We ran LDA on Hf0.5Zr0.5O2 (polar orthorhombic Pca2₁) doped with Lu on 12.5% of the cation sublattice and charge-balanced by vacancies on 3.12% of O sites (fully relaxed, single Hf14Zr14Lu4O62 SQS) and found that its εr^S (static, mean) is 24.9, its static k value along the long a-axis at fixed strain is 20.7, its static dielectric constant along b at fixed strain is 24.8 and its εc at fixed strain (static, polar axis) is 29.3.
When t-HfO2:Al (P42/nmc) with 12.5% Al on the cation sublattice and 3.12% charge-compensating V_O on the O sublattice (in-plane lattice fixed to the polar phase's (111) plane at -2% biaxial strain, most stable orientation of this phase, one Hf28Al4O62 special quasirandom structure) is calculated with LDA (remark: the same calculation in r2SCAN+rVV10 missed its lab check; the tetragonal cell is distorted, and is tetragonal only on average), the εr^S (static, mean) is 23.6, the out-of-plane static permittivity at fixed strain, fourfold axis about 55° from the film normal is 25.2, the lowest principal static κ at fixed strain is 18.2, the intermediate principal static dielectric constant (strain-clamped) is 25.5 and the greatest principal value of the static relative permittivity tensor at zero strain change is 27.3.
We ran LDA on tetragonal (P42/nmc) Hf0.5Zr0.5O2 with Cd on 6.25% of the cation sites and compensating vacancies on 3.12% of the O sites (stress-free, one quasi-random Hf15Zr15Cd2O62 cell) (remark: the same calculation in r2SCAN+rVV10 missed its lab check; the tetragonal cell is distorted, and is tetragonal only on average) and found that its εr^S (static, mean) is 38.5, its lowest principal static κ at fixed strain is 24.8, its intermediate principal static dielectric constant (strain-clamped) is 30.7 and its greatest principal value of the static relative permittivity tensor at zero strain change is 60.1.
When P21/c HfO2 with 12.5% of the cations replaced by Ga and 12.5% by Ta (fully relaxed, single Hf24Ga4Ta4O64 SQS) is calculated with LDA, the εr^S (static, mean) is 19.0, the lowest principal static κ at fixed strain is 15.9, the intermediate principal static dielectric constant (strain-clamped) is 19.7 and the greatest principal value of the static relative permittivity tensor at zero strain change is 21.4.
We ran PBEsol on tetragonal (P42/nmc) HfO2 with Si on 3.12% of the cation sites and uncompensated vacancies on 1.56% of the O sites (stress-free, one quasi-random Hf31SiO63 cell) (remark: the same calculation in r2SCAN+rVV10 missed its lab check; the cell is held, and may deform if free; linear only in small fields; functionals disagree widely) and found that its εr^S (static, mean) is 69.2, its lowest principal static κ at fixed strain is 20.9, its intermediate principal static dielectric constant (strain-clamped) is 77.7 and its greatest principal value of the static relative permittivity tensor at zero strain change is 108.9.
When Y–Ce co-doped polar o-phase ZrO2 (Pca2_1) with Y on 12.5% and Ce on 6.25% of cation sites, compensated by vacancies on 3.12% of O sites (fully relaxed, single Zr26Y4Ce2O62 SQS) is calculated with PBEsol (remark: the polar phase is strongly distorted), the εr^S (static, mean) is 30.9, the static k value along the long a-axis at fixed strain is 24.4, the static dielectric constant along b at fixed strain is 29.9 and the εc at fixed strain (static, polar axis) is 38.5.
We ran LDA on monoclinic P21/c ZrO2 doped with 6.25% Ge on the cation sites (fully relaxed, single Zr30Ge2O64 SQS) and found that its εr^S (static, mean) is 19.4, its lowest principal static κ at fixed strain is 16.2, its intermediate principal static dielectric constant (strain-clamped) is 19.9 and its greatest principal value of the static relative permittivity tensor at zero strain change is 21.9.
When Hf0.5Zr0.5O2 (polar orthorhombic Pca2₁) doped with In on 18.8% of the cation sublattice and charge-balanced by vacancies on 4.69% of O sites (fully relaxed, single Hf13Zr13In6O61 SQS) is calculated with r²SCAN+rVV10 (remark: the polar phase is strongly distorted; a more distorted form of the stress-free polar phase is lower), the εr^S (static, mean) is 25.4, the static k value along the long a-axis at fixed strain is 22.5, the static dielectric constant along b at fixed strain is 25.4 and the εc at fixed strain (static, polar axis) is 28.3.
We ran r²SCAN+rVV10 on tetragonal (P42/nmc) HfO2 with Gd on 12.5% of the cation sites, Ce on 6.25% of the cation sites and compensating vacancies on 3.12% of the O sites (stress-free, one quasi-random Hf26Gd4Ce2O62 cell) (remark: this method missed its lab check; the tetragonal cell is distorted, and is tetragonal only on average) and found that its εr^S (static, mean) is 28.0, its lowest principal static κ at fixed strain is 26.4, its intermediate principal static dielectric constant (strain-clamped) is 27.7 and its greatest principal value of the static relative permittivity tensor at zero strain change is 30.0.
When anatase-type TiO2 containing 2 oxygen vacancies and 4 Ti-site In for every 8 formula units (energetically most favorable arrangement found, stress-free cell (C2/m), referred to ideal anatase axes with a ≤ b, mechanically clamped single-domain response at 0 K) is calculated with PBEsol (remark: the same calculation in r2SCAN+rVV10 missed its lab check; the anatase cell is partly reconstructed), the mean zero-frequency dielectric permittivity ε(0) is 14.0, the static dielectric constant ε0 in the a direction is 11.6, the static dielectric tensor component εbb is 14.5 and the static k value in the c direction is 16.0.
We ran LDA on Y-doped rutile TiO2 with 2 Y replacing Ti and 1 O vacancy per 8 formula units (most stable configuration found, fully relaxed cell, orthorhombic Imm2, parent rutile axes with a ≤ b, monodomain, constant strain, T = 0 K) (remark: the same calculation in r2SCAN+rVV10 missed its lab check; undoped rutile TiO2 comes out much too soft) and found that its mean zero-frequency dielectric permittivity ε(0) is 32.5, its static dielectric constant ε0 in the a direction is 28.9, its static dielectric tensor component εbb is 28.9 and its static k value in the c direction is 39.6.
We ran r²SCAN+rVV10 on tetragonal (P42/nmc) Hf0.5Zr0.5O2 with Ce on 6.25% of the cation sites (clamped to the polar phase's (001) plane at -1% biaxial strain, in its own lowest orientation, one quasi-random Hf15Zr15Ce2O64 cell) (remark: this method missed its lab check) and found that its εr^S (static, mean) is 50.4, its static relative permittivity perpendicular to the film plane, strain held fixed, 4-fold axis lying in the plane is 68.7, its lowest principal static κ at fixed strain is 19.0, its intermediate principal static dielectric constant (strain-clamped) is 62.7 and its greatest principal value of the static relative permittivity tensor at zero strain change is 69.5.
When m-phase ZrO2 (space group P21/c) with 12.5% Ce on the cation sublattice in a clustered, adjacent-site configuration (σ = 0, Zr28Ce4O64 supercell) is calculated with HSE06, the εr^S (static, mean) is 21.0, the lowest principal static κ at fixed strain is 18.2, the intermediate principal static dielectric constant (strain-clamped) is 21.5 and the greatest principal value of the static relative permittivity tensor at zero strain change is 23.4.
When polar orthorhombic (Pca21) HfO2 ((001) film at +3% biaxial strain) is calculated with r²SCAN (remark: not checked against measurements), the εr^S (static, mean) is 26.5, the clamped out-of-plane dielectric constant of the film (static) is 26.8, the mean electronic dielectric constant is 4.68, the static k value along the long a-axis at fixed strain is 20.4, the static dielectric constant along b at fixed strain is 32.2 and the εc at fixed strain (static, polar axis) is 26.8.
When anatase TiO2 co-doped with 1 Mg and 1 W on Ti sites per 8 formula units (energetically most favorable arrangement found, stress-free cell (P-42m), referred to ideal anatase axes with a ≤ b, mechanically clamped single-domain response at 0 K) is calculated with PBEsol (remark: the same calculation in r2SCAN+rVV10 missed its lab check), the mean zero-frequency dielectric permittivity ε(0) is 43.1, the static dielectric constant ε0 in the a direction is 52.9, the static dielectric tensor component εbb is 52.9 and the static k value in the c direction is 23.5.
We ran PBEsol on (Sc, Ta) co-doped CaTiO3 perovskite (1 Sc and 1 Ta on Ti sites per 8 f.u.) (most favorable arrangement found, cell and ions relaxed, space group P1, pseudo-cubic axes with a ≤ b ≤ c, monodomain fixed-strain response at 0 K) (remark: the same calculation in r2SCAN+rVV10 missed its lab check; the cell is polar, so this may be a frozen ferroelectric's response; r2SCAN+rVV10 overestimates undoped CaTiO3's permittivity) and found that its mean zero-frequency dielectric permittivity ε(0) is 192, its static dielectric constant ε0 in the a direction is 191, its static dielectric tensor component εbb is 262 and its static k value in the c direction is 122.
When polar o-ZrO2 co-doped with cation-site Sc (3.12%) and anion-site Cl (1.56%) (fully relaxed, single Zr31ScO63Cl SQS) is calculated with PBEsol, the εr^S (static, mean) is 26.6, the static k value along the long a-axis at fixed strain is 22.9, the static dielectric constant along b at fixed strain is 28.8 and the εc at fixed strain (static, polar axis) is 28.1.
When HfO2 (polar orthorhombic Pca2₁) doped with La on 6.25% of the cation sublattice and charge-balanced by vacancies on 1.56% of O sites (film orientation (001), +2% biaxial strain, Hf30La2O63 simulation cell, one quasi-random structure) is calculated with PBEsol (remark: not checked against measurements), the εr^S (static, mean) is 26.1, the clamped out-of-plane dielectric constant of the film (static) is 26.4, the mean electronic dielectric constant is 5.09, the static k value along the long a-axis at fixed strain is 22.5, the static dielectric constant along b at fixed strain is 29.3 and the εc at fixed strain (static, polar axis) is 26.4.
When HfO2 (polar orthorhombic Pca2₁) doped with Ba on 3.12% of the cation sublattice and charge-balanced by vacancies on 1.56% of O sites (film orientation (111), +1% biaxial strain, Hf31BaO63 simulation cell, one quasi-random structure) is calculated with r²SCAN (remark: not checked against measurements), the εr^S (static, mean) is 23.1, the clamped out-of-plane dielectric constant of the film (static) is 22.2, the mean electronic dielectric constant is 4.68, the static k value along the long a-axis at fixed strain is 20.4, the static dielectric constant along b at fixed strain is 24.5 and the εc at fixed strain (static, polar axis) is 24.2.
When t-HfO2:Ba (P42/nmc) with 6.25% Ba on the cation sublattice and 3.12% charge-compensating V_O on the O sublattice (fully relaxed, single Hf30Ba2O62 SQS) is calculated with PBEsol (remark: the same calculation in r2SCAN+rVV10 missed its lab check; the tetragonal cell is distorted, and is tetragonal only on average), the εr^S (static, mean) is 28.0, the lowest principal static κ at fixed strain is 23.9, the intermediate principal static dielectric constant (strain-clamped) is 28.0 and the greatest principal value of the static relative permittivity tensor at zero strain change is 32.0.
When Si-doped polar orthorhombic (Pca2_1) HfO2 with Si on 6.25% of the cation sites and uncompensated vacancies on 1.56% of the O sites (fully relaxed, single Hf30Si2O63 SQS) is calculated with PBEsol (remark: not checked against measurements), the εr^S (static, mean) is 24.0, the mean electronic dielectric constant is 5.29, the static k value along the long a-axis at fixed strain is 19.9, the static dielectric constant along b at fixed strain is 26.8 and the εc at fixed strain (static, polar axis) is 25.2.
We ran HSE06 on Hf0.5Zr0.5O2 (polar orthorhombic Pca2₁) doped with Bi on 18.8% of the cation sublattice and charge-balanced by vacancies on 4.69% of O sites (fully relaxed, single Hf13Zr13Bi6O61 SQS) and found that its εr^S (static, mean) is 28.7, its static k value along the long a-axis at fixed strain is 26.4, its static dielectric constant along b at fixed strain is 29.6 and its εc at fixed strain (static, polar axis) is 30.0.
We ran PBEsol on HfO2, tetragonal, S.G. P42/nmc, cation sites 3.12% Al and 3.12% Nb (fully relaxed, single Hf30AlNbO64 SQS) (remark: the same calculation in r2SCAN+rVV10 missed its lab check; the tetragonal cell is distorted, and is tetragonal only on average; the cell is held, and may deform if free; functionals disagree widely) and found that its εr^S (static, mean) is 30.2, its lowest principal static κ at fixed strain is 18.7, its intermediate principal static dielectric constant (strain-clamped) is 24.9 and its greatest principal value of the static relative permittivity tensor at zero strain change is 47.2.
When Hf0.5Zr0.5O2 with the monoclinic P21/c structure, Mg acceptors on 3.12% of the cation sublattice, O-site vacancies (1.56%) providing charge compensation (in-plane lattice fixed to the polar phase's (001) plane at -3% biaxial strain, most stable orientation of this phase, one Zr16Hf15MgO63 special quasirandom structure) is calculated with PBEsol (remark: not checked against measurements), the εr^S (static, mean) is 17.9, the static ε^S33 in the film frame, long axis along the normal and twofold axis in the plane is 15.5, the mean electronic dielectric constant is 5.11, the lowest principal static κ at fixed strain is 15.2, the intermediate principal static dielectric constant (strain-clamped) is 18.7 and the greatest principal value of the static relative permittivity tensor at zero strain change is 19.9.
When polar orthorhombic (Pca21) HfO2 with Sc on 6.25% of the cation sites and compensating vacancies on 1.56% of the O sites ((001) film at -3% biaxial strain, one quasi-random Hf30Sc2O63 cell) is calculated with r²SCAN (remark: not checked against measurements), the εr^S (static, mean) is 19.5, the clamped out-of-plane dielectric constant of the film (static) is 21.4, the mean electronic dielectric constant is 4.70, the static k value along the long a-axis at fixed strain is 17.2, the static dielectric constant along b at fixed strain is 19.8 and the εc at fixed strain (static, polar axis) is 21.4.
We ran r²SCAN+rVV10 on Al–Ge co-doped polar o-phase HfO2 (Pca2_1) with Al on 12.5% and Ge on 6.25% of cation sites, compensated by vacancies on 3.12% of O sites (fully relaxed, single Hf26Al4Ge2O62 SQS) (remark: the polar phase is strongly distorted) and found that its εr^S (static, mean) is 23.0, its static k value along the long a-axis at fixed strain is 20.2, its static dielectric constant along b at fixed strain is 24.7 and its εc at fixed strain (static, polar axis) is 24.2.
We ran LDA on tetragonal (P42/nmc) HfO2 with Be on 3.12% of the cation sites and compensating vacancies on 1.56% of the O sites (clamped to the polar phase's (111) plane at +2% biaxial strain, in its own lowest orientation, one quasi-random Hf31BeO63 cell) (remark: the same calculation in r2SCAN+rVV10 missed its lab check; the tetragonal cell is distorted, and is tetragonal only on average) and found that its εr^S (static, mean) is 27.7, its out-of-plane static permittivity at fixed strain, fourfold axis about 55° from the film normal is 23.9, its lowest principal static κ at fixed strain is 20.8, its intermediate principal static dielectric constant (strain-clamped) is 28.0 and its greatest principal value of the static relative permittivity tensor at zero strain change is 34.2.
When t-Hf0.5Zr0.5O2:Y (P42/nmc) with 6.25% Y on the cation sublattice and 1.56% charge-compensating V_O on the O sublattice (in-plane lattice fixed to the polar phase's (001) plane at -2% biaxial strain, most stable orientation of this phase, one Hf15Zr15Y2O63 special quasirandom structure) is calculated with LDA (remark: the same calculation in r2SCAN+rVV10 missed its lab check), the εr^S (static, mean) is 33.6, the static relative permittivity perpendicular to the film plane, strain held fixed, 4-fold axis lying in the plane is 39.0, the lowest principal static κ at fixed strain is 22.6, the intermediate principal static dielectric constant (strain-clamped) is 37.6 and the greatest principal value of the static relative permittivity tensor at zero strain change is 40.6.
We ran PBEsol on rutile TiO2 with 2 In for Ti and 2 Sb for Ti in 8 formula units (lowest arrangement found, stress-free, space group Cm, the ideal rutile cell's axes a ≤ b, single domain at 0 K and fixed strain) (remark: the same calculation in r2SCAN+rVV10 missed its lab check; a very soft mode makes the permittivity uncertain along one axis; functionals disagree over twofold along one direction; functionals disagree on whether it's polar; the cell is polar, so this may be a frozen ferroelectric's response; undoped rutile TiO2 comes out much too soft) and found that its mean zero-frequency dielectric permittivity ε(0) is 108, its static dielectric constant ε0 in the a direction is 23.9, its static dielectric tensor component εbb is 23.9 and its static k value in the c direction is 276.
We ran r²SCAN+rVV10 on P21/c HfO2 with 6.25% of the cations replaced by La and 6.25% by Ta (in-plane lattice fixed to the polar phase's (001) plane at +2% biaxial strain, most stable orientation of this phase, one Hf28La2Ta2O64 special quasirandom structure) (remark: not checked against measurements) and found that its εr^S (static, mean) is 19.5, its out-of-plane static dielectric constant at constant strain, long and twofold axes lying in the film plane is 22.7, its mean electronic dielectric constant is 4.61, its lowest principal static κ at fixed strain is 15.7, its intermediate principal static dielectric constant (strain-clamped) is 19.5 and its greatest principal value of the static relative permittivity tensor at zero strain change is 23.3.
When tetragonal (P42/nmc) HfO2 co-doped with Gd on 12.5% and Ti on 6.25% of the cation sites, with compensating vacancies on 3.12% of the O sites (fully relaxed, single Hf26Gd4Ti2O62 SQS) is calculated with HSE06 (remark: the same calculation in r2SCAN+rVV10 missed its lab check; the tetragonal cell is distorted, and is tetragonal only on average; nearer to cubic than to tetragonal), the εr^S (static, mean) is 23.2, the lowest principal static κ at fixed strain is 20.0, the intermediate principal static dielectric constant (strain-clamped) is 24.6 and the greatest principal value of the static relative permittivity tensor at zero strain change is 25.1.
When a (001) superlattice of rutile TiO2 and SnO2 (3 and 1 cation planes in turn, stress-free, space group Imma, the ideal rutile cell's axes a ≤ b, single domain at 0 K and fixed strain) is calculated with LDA (remark: the same calculation in r2SCAN+rVV10 missed its lab check; undoped rutile TiO2 comes out much too soft), the mean zero-frequency dielectric permittivity ε(0) is 135, the out-of-plane static relative permittivity is 148, the static dielectric constant ε0 in the a direction is 128, the static dielectric tensor component εbb is 128 and the static k value in the c direction is 148.